First-principles data

stannite Cu2ZnGeS4 (I-42m), Mo substituting for Zn, 1 in 5; N12 (remark: doubtful: the moment doesn't fit the electron count, so bands are partly filled on this k-mesh); net spin moment of the cell: 1.275 μB; largest spin moment on one atom: 0.740 μB
La2W3O12 (C2/c), Pb substituting for W (4-fold site), 1 in 6; PBEsol; net spin moment of the cell: 2 μB; largest spin moment on one atom: 0.463 μB